DFT results

r2SCAN+U gives scheelite-type NaCeMo₂O₈ [I4̄] a shear modulus of elasticity of 33 GPa and a Young's modulus E of 86 GPa. DFT (r2SCAN) predicts that La₄Pd₃Zn [Pmm2] has a shear modulus of elasticity of 12 GPa and a Young's modulus E of 34 GPa. DFT (r2SCAN) gives Sr2MnMoO6 [P21/c] a shear modulus of elasticity of 62 GPa and a Young's modulus E of 162 GPa. r2SCAN+rVV10 gives Sr3ZrO5 [I4/mcm] a shear modulus of elasticity of 38 GPa and a Young's modulus E of 98 GPa. DFT-PBEsol predicts that Ruddlesden-Popper Ba₂ZrO₄ has a shear modulus of elasticity of 59 GPa and a Young's modulus E of 152 GPa. DFT (r2SCAN) gives CaIn₂O₄ [Pnma] a shear modulus of elasticity of 71 GPa and a Young's modulus E of 183 GPa. DFT (r2SCAN) predicts that Ni₄Zn₃Si [Im3̄m] has a shear modulus of elasticity of 41 GPa and a Young's modulus E of 116 GPa. r2SCAN+rVV10 predicts that quartz-type BPO₄ [P3₁21] has a shear modulus of elasticity of 90 GPa and a Young's modulus E of 208 GPa. r2SCAN+U predicts that CrUO4 [Pbcn] has a shear modulus of elasticity of 74 GPa and a Young's modulus E of 196 GPa. r2SCAN+U gives Cu₁₅Mg₈CrO₃₂ [C2/m] a shear modulus of elasticity of 31 GPa and a Young's modulus E of 84 GPa. DFT (r2SCAN) predicts that Ra₄SrZr₅O₁₅ [R3̄m] has a shear modulus of elasticity of 98 GPa and a Young's modulus E of 246 GPa. DFT (r2SCAN) predicts that Nb₃Ga₂ [P4/mbm] has a shear modulus of elasticity of 107 GPa and a Young's modulus E of 267 GPa. r2SCAN+rVV10 gives NaSrBi₂ [P4/mmm] a shear modulus of elasticity of 20 GPa and a Young's modulus E of 50 GPa. DFT (r2SCAN) gives BiCd₂SbO₆ [P2₁] a shear modulus of elasticity of 45 GPa and a Young's modulus E of 120 GPa. DFT (r2SCAN) gives ZrSiTe [P4/nmm] a shear modulus of elasticity of 34 GPa and a Young's modulus E of 80 GPa. r2SCAN+D4 gives GeSiTe₃ [P1̄] a shear modulus of elasticity of 7 GPa and a Young's modulus E of 18 GPa. DFT (r2SCAN) gives TiTc₂ [I4/mmm] a shear modulus of elasticity of 118 GPa and a Young's modulus E of 305 GPa. r2SCAN+rVV10 predicts that AlSiSe3 [P-31m] has a shear modulus of elasticity of 21 GPa and a Young's modulus E of 54 GPa. DFT (r2SCAN) predicts that La₃B₆C₂N [C2/m] has a shear modulus of elasticity of 110 GPa and a Young's modulus E of 265 GPa. r2SCAN+rVV10 predicts that CsSc(SeO₃)₂ [P6₃] has a shear modulus of elasticity of 25 GPa and a Young's modulus E of 62 GPa. r2SCAN+rVV10 gives Cs₂AgTaS₄ [Fddd] a shear modulus of elasticity of 8 GPa and a Young's modulus E of 20 GPa. DFT-PBEsol gives Ta₂GaN [P6₃/mmc] a shear modulus of elasticity of 115 GPa and a Young's modulus E of 297 GPa. r2SCAN+rVV10 gives PbMg2F6 [P-31m] a shear modulus of elasticity of 31 GPa and a Young's modulus E of 81 GPa. r2SCAN+rVV10 predicts that BaAu₂SnS₄ [C222₁] has a shear modulus of elasticity of 15 GPa and a Young's modulus E of 41 GPa.